Relaxed structures from a DFT study of interstitial Zn at the As core of the 90° Shockley partial in AlAs (F-43m)

They can include metastable forms and reference structures, such as a clean host or a free molecule. Learned potentials proposed many of the starting structures, and made any amorphous part.

The defect in the dipole's cell (Al288As288Zn, charge -2), relaxed in r2SCAN:
577
Lattice="19.6482 -19.728 0.0167 22.0094 19.728 -0.0284 0 0 16.0645" pbc="T T T"
As 20.451 -16.848 0.03
Al 22.744 -16.015 0.027
As 15.686 -13.553 0.019
As 22.641 -13.552 0.016
Al 18.01 -12.73 0.019
As 10.988 -10.268 0.023
As 17.979 -10.264 0.014
As 24.901 -10.239 0.004
Al 20.303 -9.443 0.012
As 20.339 -6.98 0.011
As 27.232 -6.985 0.002
Al 29.546 -6.196 0.013
Al 8.61 -6.127 0.022
Al 15.707 -6.146 0.005
Al 22.661 -6.15 0.006
As 8.519 -3.67 0.027
As 15.833 -3.689 0
As 22.792 -3.687 0.004
As 29.61 -3.735 0.007
Al 3.832 -2.866 0.024
Al 18.189 -2.864 0.004
Al 25.123 -2.854 -0.005
As 18.542 -0.42 -0.005
Al 7.941 0.407 0.048
As 35.493 2.83 0.01
As 21.183 2.885 -0.002
Al 30.649 3.638 0.025
Al 23.518 3.721 -0.005
Al 37.811 3.708 0
Al 16.679 3.773 0
As 30.653 6.122 0.006
As 16.749 6.214 -0.001
As 23.63 6.18 -0.001
Al 19.045 7.017 0
Al 25.966 6.987 0.002
Al 32.994 6.967 -0.001
As 12.151 9.441 -0.011
As 19.064 9.466 0.001
As 26 9.452 0.001
Al 14.462 10.218 0.001
Al 21.368 10.288 -0.001
Al 28.329 10.272 0.006
As 14.443 12.654 0.017
As 21.331 12.743 -0.003
As 28.301 12.74 -0.003
Al 16.729 13.496 -0.016
Al 23.638 13.566 -0.004
As 23.534 16.023 -0.006
Al 18.905 16.834 -0.016
Al 31.942 -3.015 0.135
As 3.487 -0.415 0.096
Al 1.163 0.425 0.051
Al 13.956 0.629 0.261
As 32.508 -0.607 0.552
Al 11.641 0.618 1.373
As 34.777 -0.612 1.757
As 12.25 -3.577 1.866
Al 24.316 0.434 1.921
As 10.963 2.944 1.929
As 16.992 -16.842 2.03
Al 19.299 -16.011 2.035
As 19.18 -13.552 2.026
As 26.069 -13.516 1.996
Al 14.479 -12.764 2.027
Al 21.49 -12.729 2.022
As 14.473 -10.279 2.019
As 21.454 -10.269 2.017
As 28.335 -10.264 1.998
Al 30.646 -9.496 2.011
Al 9.828 -9.406 2.036
Al 16.808 -9.447 2.023
Al 23.762 -9.435 2.016
As 30.632 -7.063 2.02
As 16.846 -6.977 2.025
As 23.792 -6.978 2.013
As 9.839 -6.911 2.028
Al 19.182 -6.157 2.017
Al 26.104 -6.162 2.01
Al 12.186 -6.062 1.959
As 5.042 -3.674 2.041
As 19.309 -3.694 2.019
As 26.209 -3.702 2.006
Al 35.16 -3.041 1.994
Al 21.648 -2.856 2
Al 28.53 -2.906 2.021
Al 14.688 -2.814 1.991
As 21.968 -0.404 1.979
As 28.851 -0.448 1.96
Al 17.52 0.418 2.035
Al 39.366 0.432 1.991
As 4.236 2.874 2.015
As 17.758 2.879 2.008
As 24.686 2.882 1.988
Al 34.205 3.579 2.006
Al 20.062 3.715 2.011
Al 27.067 3.672 1.998
Al 6.495 3.764 1.972
Al 13.229 3.806 1.974
As 27.141 6.146 2.003
As 34.154 6.082 2.002
As 13.294 6.241 2.004
As 20.172 6.175 2.01
Al 8.716 7.025 1.961
Al 15.602 6.999 2.01
Al 22.485 7.003 2.011
Al 29.491 6.951 2.03
As 15.612 9.439 2.016
As 29.515 9.441 2.014
As 22.52 9.465 2.01
Al 17.906 10.266 2.011
Al 24.84 10.288 2.01
As 17.869 12.716 2.01
As 24.814 12.752 2.009
Al 20.161 13.553 2.004
Al 27.136 13.588 2.01
As 20.053 16.008 1.997
Al 22.339 16.85 1.997
As 22.033 19.306 2.003
Al 32.947 -6.34 2.063
As 32.924 -3.931 2.135
Al 7.363 -2.792 2.071
As 15.25 -0.419 2.066
Al 4.671 0.428 2.08
As 31.769 2.814 2.063
As 7.047 -0.341 2.193
Al 31.136 0.426 2.265
As 11.784 -0.388 3.681
Al 11.195 -2.76 3.935
As 25.327 -0.406 3.947
As 38.177 -0.42 3.932
Al 27.653 0.42 3.91
Al 35.788 0.39 3.911
As 20.451 -16.849 4.042
Al 22.75 -16.018 4.04
As 15.677 -13.575 4.031
As 22.636 -13.56 4.03
Al 18.001 -12.745 4.031
Al 24.934 -12.728 4.02
As 10.989 -10.283 4.037
As 17.973 -10.28 4.026
As 24.893 -10.274 4.02
Al 20.294 -9.456 4.023
Al 27.198 -9.461 4.01
Al 13.312 -9.407 4.02
As 20.328 -6.994 4.019
As 27.201 -7.017 4.019
As 13.33 -6.915 3.999
Al 22.643 -6.159 4.014
Al 29.512 -6.236 4.027
Al 15.687 -6.123 4.031
Al 8.684 -6.015 4.04
As 29.543 -3.798 4.042
As 36.282 -3.757 4.044
As 15.785 -3.655 4.04
As 22.758 -3.7 4.005
As 8.716 -3.498 4.048
Al 3.8 -2.873 4.037
Al 18.165 -2.85 4.024
Al 25.076 -2.867 3.999
As 3.459 -0.419 4.034
Al 1.135 0.423 4.028
Al 14.077 0.397 4.041
Al 20.88 0.425 4.025
As 28.215 2.838 4.03
As 35.452 2.84 4.003
As 14.318 2.871 3.967
As 21.2 2.878 4.012
As 7.567 3.02 4.006
Al 16.616 3.696 4.008
Al 23.536 3.706 4.005
Al 37.792 3.684 4.001
Al 9.865 3.795 3.959
As 9.858 6.24 3.963
As 16.718 6.156 4.017
As 23.647 6.173 4.011
Al 32.992 6.949 4.017
Al 12.155 7.03 4.006
Al 19.021 6.986 4.018
Al 25.981 6.992 4.012
As 19.048 9.444 4.02
As 12.149 9.464 4.01
As 26.024 9.467 4.012
Al 14.467 10.218 4.033
Al 21.353 10.276 4.017
Al 28.356 10.308 4.018
As 21.314 12.735 4.017
As 28.363 12.798 4.011
Al 16.719 13.519 4.024
Al 23.622 13.56 4.013
As 23.506 16.018 4.009
Al 18.886 16.852 3.993
Al 31.84 -3.001 4.121
As 18.543 -0.406 4.081
Al 30.643 3.606 4.09
As 30.649 6.098 4.058
As 14.45 12.646 4.056
As 31.989 -0.592 4.234
Al 8.058 0.623 4.284
Al 10.372 0.613 5.394
As 10.982 2.947 5.944
As 16.957 -16.857 6.044
Al 19.274 -16.033 6.046
As 19.162 -13.571 6.043
As 26.066 -13.516 6.043
Al 21.473 -12.751 6.039
Al 14.515 -12.73 6.042
As 14.487 -10.257 6.025
As 21.429 -10.293 6.035
As 28.339 -10.264 6.017
Al 23.734 -9.468 6.025
Al 30.647 -9.477 6.032
Al 9.827 -9.417 6.046
Al 16.819 -9.443 6.033
As 16.855 -6.98 6.026
As 23.735 -7.022 6.027
As 30.64 -7.043 6.037
As 9.838 -6.921 6.044
Al 19.188 -6.162 6.028
Al 26.04 -6.234 6.024
Al 12.182 -6.067 6.028
As 26.061 -3.802 6.026
As 5.017 -3.706 6.032
As 19.312 -3.704 6.022
As 12.24 -3.577 6.028
Al 28.349 -3.036 6.029
Al 21.648 -2.868 6.02
Al 7.326 -2.81 6.037
As 28.246 -0.623 5.983
As 21.981 -0.42 6.024
Al 24.297 0.432 6.006
Al 39.29 0.412 5.995
As 4.224 2.879 6.037
As 17.736 2.87 6.021
As 24.669 2.879 6.021
Al 13.267 3.741 5.984
Al 20.054 3.697 6.017
Al 27.033 3.686 6.026
Al 6.492 3.763 6.039
As 13.29 6.193 6.001
As 20.168 6.161 6.021
As 27.13 6.156 6.026
As 34.202 6.157 6.028
Al 8.717 7.021 5.981
Al 15.593 6.987 6.027
Al 22.484 6.989 6.018
As 15.608 9.433 6.043
As 29.511 9.447 6.031
As 22.518 9.451 6.02
Al 17.902 10.268 6.029
Al 24.837 10.273 6.019
As 17.864 12.72 6.037
As 24.804 12.736 6.015
Al 20.152 13.568 6.021
Al 27.123 13.566 6.013
As 20.038 16.028 6.016
Al 22.328 16.861 6.014
As 22.012 19.32 6.002
Al 32.948 -6.275 6.073
As 32.928 -3.851 6.11
Al 35.154 -2.924 6.065
Al 14.649 -2.793 6.068
As 35.129 -0.459 6.064
As 6.763 -0.41 6.109
Al 4.493 0.417 6.073
Al 17.351 0.423 6.076
As 31.966 2.806 6.088
Al 34.291 3.689 6.053
Al 29.479 6.961 6.051
Zn 30.514 -0.507 6.212
As 14.968 -0.344 6.191
Al 32.916 0.476 6.204
As 10.227 -0.404 7.686
Al 10.834 -2.786 7.942
As 22.632 -13.563 8.047
Al 24.919 -12.701 8.037
As 17.969 -10.274 8.047
As 24.885 -10.257 8.035
Al 20.29 -9.454 8.045
Al 27.196 -9.462 8.026
Al 13.316 -9.44 8.039
As 13.356 -6.963 8.014
As 20.315 -6.993 8.045
As 27.195 -7.02 8.03
Al 15.704 -6.152 8.037
Al 22.632 -6.166 8.041
Al 29.503 -6.234 8.04
As 29.533 -3.8 8.025
As 15.832 -3.694 8.033
As 22.732 -3.707 8.046
Al 3.824 -2.863 8.049
Al 18.189 -2.871 8.037
Al 25.046 -2.871 8.042
As 18.547 -0.427 8.029
Al 20.863 0.424 8.022
As 28.201 2.824 8.021
As 7.632 2.884 8.018
As 21.185 2.875 8.03
As 14.401 3.023 8.019
Al 23.52 3.706 8.031
Al 37.795 3.695 8.04
Al 9.884 3.78 7.957
Al 16.684 3.767 8.032
As 30.648 6.064 8.045
As 9.856 6.223 7.984
As 16.752 6.208 8.035
As 23.633 6.169 8.031
Al 32.985 6.94 8.043
Al 12.161 7.004 8.008
Al 19.048 7.013 8.03
Al 25.966 6.981 8.034
As 12.154 9.443 8.012
As 26 9.448 8.032
As 19.066 9.465 8.033
Al 14.456 10.248 8.048
Al 21.367 10.29 8.027
Al 28.329 10.267 8.04
As 21.327 12.747 8.024
As 28.301 12.736 8.029
Al 16.711 13.542 8.045
Al 23.634 13.569 8.023
As 23.525 16.027 8.016
Al 18.887 16.851 8.04
As 20.439 -16.854 8.056
Al 22.734 -16.024 8.056
As 15.682 -13.564 8.055
Al 18.003 -12.739 8.054
As 10.983 -10.288 8.058
Al 8.61 -6.13 8.054
As 8.519 -3.672 8.057
As 36.27 -3.741 8.082
Al 31.832 -2.996 8.108
As 3.465 -0.415 8.113
As 25.285 -0.411 8.071
As 38.304 -0.419 8.067
Al 1.131 0.418 8.059
Al 7.939 0.407 8.076
Al 27.612 0.405 8.052
As 35.483 2.823 8.057
Al 30.639 3.555 8.081
As 14.429 12.69 8.078
As 31.949 -0.586 8.158
Al 35.96 0.361 8.203
Al 13.963 0.626 8.288
Al 11.643 0.617 9.399
As 12.249 -3.58 9.897
As 26.07 -13.518 10.028
As 21.447 -10.275 10.05
As 28.341 -10.265 10.029
Al 30.657 -9.497 10.036
Al 23.753 -9.445 10.047
As 30.646 -7.067 10.033
As 23.773 -6.991 10.045
Al 26.084 -6.181 10.037
Al 12.184 -6.066 9.991
As 26.165 -3.725 10.034
Al 28.474 -2.927 10.027
Al 14.687 -2.817 10.024
As 28.749 -0.472 10.001
As 4.233 2.872 10.042
As 10.965 2.944 9.959
As 17.76 2.872 10.04
As 24.667 2.883 10.045
Al 20.062 3.709 10.044
Al 27.05 3.678 10.04
Al 6.493 3.762 10.002
Al 13.231 3.808 10.004
As 27.133 6.15 10.043
As 34.15 6.06 10.045
As 13.294 6.244 10.035
As 20.174 6.169 10.039
Al 8.718 7.024 9.993
Al 15.601 7.004 10.041
Al 22.486 7.002 10.038
As 15.611 9.447 10.048
As 29.516 9.427 10.045
As 22.522 9.464 10.037
Al 17.907 10.271 10.04
Al 24.84 10.289 10.038
As 17.873 12.719 10.042
As 24.814 12.754 10.035
Al 20.163 13.556 10.036
Al 27.135 13.591 10.038
As 20.061 16.007 10.033
Al 22.344 16.848 10.029
As 22.065 19.305 10.042
As 16.992 -16.846 10.069
Al 19.295 -16.015 10.066
As 19.179 -13.555 10.058
Al 14.473 -12.773 10.063
Al 21.487 -12.735 10.054
As 14.469 -10.286 10.053
Al 16.803 -9.453 10.057
Al 9.826 -9.413 10.067
As 16.839 -6.982 10.061
As 9.837 -6.916 10.059
Al 19.174 -6.163 10.056
Al 32.925 -6.212 10.101
As 5.04 -3.672 10.065
As 19.293 -3.701 10.064
Al 21.627 -2.864 10.057
Al 7.362 -2.791 10.098
Al 35.148 -2.817 10.083
As 15.251 -0.421 10.099
As 21.898 -0.409 10.071
As 34.678 -0.438 10.091
Al 4.664 0.427 10.098
Al 17.522 0.412 10.07
Al 24.217 0.443 10.064
Al 39.407 0.429 10.054
As 31.783 2.737 10.124
Al 34.224 3.546 10.068
Al 29.491 6.931 10.06
As 32.895 -3.769 10.162
As 7.042 -0.34 10.219
Al 31.088 0.346 10.236
As 11.781 -0.388 11.708
Al 35.97 0.382 11.923
Al 27.19 -9.481 12.04
As 27.184 -7.044 12.044
As 13.327 -6.916 12.032
Al 29.501 -6.318 12.04
As 29.493 -3.905 12.017
Al 25.088 -2.872 12.043
Al 11.193 -2.76 11.965
As 25.358 -0.417 12.042
Al 27.679 0.397 11.973
As 14.317 2.872 11.998
As 7.566 3.021 12.038
Al 16.615 3.694 12.038
Al 23.522 3.723 12.049
Al 37.81 3.708 12.042
Al 9.866 3.796 11.99
As 9.861 6.242 11.996
As 16.719 6.153 12.043
As 23.641 6.186 12.047
Al 32.991 6.945 12.048
Al 12.157 7.034 12.038
Al 19.022 6.982 12.044
Al 25.975 7.003 12.045
As 19.054 9.438 12.043
As 12.152 9.47 12.043
As 26.021 9.476 12.044
Al 21.356 10.274 12.045
Al 28.356 10.311 12.043
As 21.323 12.731 12.043
As 28.362 12.801 12.039
Al 16.724 13.538 12.048
Al 23.628 13.559 12.043
As 23.518 16.015 12.039
Al 18.91 16.854 12.039
As 20.455 -16.849 12.074
Al 22.751 -16.02 12.071
As 15.692 -13.556 12.065
As 22.636 -13.562 12.062
Al 18.012 -12.733 12.064
Al 24.933 -12.734 12.052
As 10.987 -10.285 12.069
As 17.981 -10.271 12.06
As 24.887 -10.282 12.051
Al 13.31 -9.409 12.052
Al 20.301 -9.449 12.058
As 20.334 -6.989 12.056
Al 22.651 -6.156 12.053
Al 15.684 -6.124 12.067
Al 8.682 -6.013 12.069
As 15.779 -3.657 12.078
As 22.768 -3.699 12.053
As 36.298 -3.746 12.051
As 8.713 -3.496 12.077
Al 3.808 -2.873 12.067
Al 18.157 -2.851 12.07
As 3.482 -0.419 12.066
As 18.515 -0.406 12.136
As 38.312 -0.416 12.052
Al 1.167 0.426 12.061
Al 14.073 0.398 12.072
Al 20.842 0.434 12.102
As 28.204 2.83 12.062
As 35.503 2.841 12.061
As 21.19 2.884 12.055
Al 30.636 3.579 12.125
As 30.651 6.078 12.088
Al 14.461 10.248 12.052
As 14.443 12.686 12.064
Al 31.722 -3.023 12.189
Al 8.055 0.622 12.312
As 31.238 -0.604 12.652
Al 10.37 0.613 13.423
As 28.946 -0.6 13.812
As 34.935 -0.456 13.944
Al 28.492 -3.012 14.02
Al 35.159 -2.919 14.044
Al 39.408 0.433 14.046
As 10.98 2.947 13.976
Al 13.265 3.741 14.016
Al 27.031 3.701 14.042
As 13.289 6.194 14.033
Al 8.72 7.022 14.015
Al 15.592 6.986 14.049
Al 17.908 10.255 14.05
As 17.88 12.702 14.043
As 24.806 12.738 14.05
Al 27.126 13.567 14.045
As 20.069 16.011 14.045
As 16.986 -16.844 14.083
Al 19.295 -16.017 14.083
As 19.177 -13.555 14.075
As 26.068 -13.515 14.076
Al 14.516 -12.724 14.069
Al 21.488 -12.735 14.072
As 14.49 -10.251 14.058
As 21.448 -10.274 14.067
As 28.342 -10.262 14.05
Al 30.652 -9.48 14.07
Al 9.827 -9.409 14.074
Al 16.823 -9.438 14.066
Al 23.755 -9.445 14.058
As 16.861 -6.975 14.06
As 23.777 -6.991 14.06
As 30.646 -7.045 14.071
As 9.836 -6.915 14.075
Al 32.952 -6.271 14.095
Al 19.195 -6.156 14.064
Al 26.091 -6.193 14.055
Al 12.181 -6.064 14.059
As 32.927 -3.836 14.132
As 5.02 -3.705 14.066
As 19.324 -3.698 14.061
As 26.17 -3.742 14.052
As 12.235 -3.576 14.06
Al 21.663 -2.859 14.064
Al 7.328 -2.81 14.07
Al 14.642 -2.791 14.103
As 6.769 -0.409 14.144
As 22.001 -0.41 14.074
Al 4.501 0.419 14.112
Al 17.327 0.429 14.12
Al 24.325 0.441 14.059
As 31.968 2.817 14.141
As 4.225 2.88 14.071
As 17.729 2.874 14.056
As 24.668 2.892 14.056
Al 20.045 3.708 14.055
Al 34.306 3.685 14.066
Al 6.494 3.764 14.072
As 20.164 6.169 14.055
As 27.129 6.168 14.055
As 34.203 6.157 14.058
Al 22.479 6.999 14.053
Al 29.478 6.974 14.067
As 15.609 9.431 14.053
As 22.517 9.458 14.054
As 29.509 9.457 14.057
Al 24.837 10.278 14.053
Al 20.167 13.555 14.051
Al 22.353 16.856 14.051
As 22.092 19.319 14.058
As 14.95 -0.342 14.227
Al 32.676 0.426 14.349
As 10.228 -0.402 15.719
Al 35.988 0.385 15.949
As 13.359 -6.954 16.046
As 36.299 -3.788 16.041
Al 10.833 -2.784 15.976
As 25.543 -0.407 15.995
As 38.306 -0.43 16.044
Al 20.855 0.434 16.048
Al 27.948 0.415 15.951
As 28.245 2.862 16.023
Al 9.883 3.778 15.99
As 9.855 6.222 16.018
Al 12.159 7.001 16.044
Al 24.928 -12.688 16.07
Al 13.321 -9.429 16.069
Al 27.212 -9.438 16.058
As 7.631 2.883 16.052
As 14.397 3.025 16.051
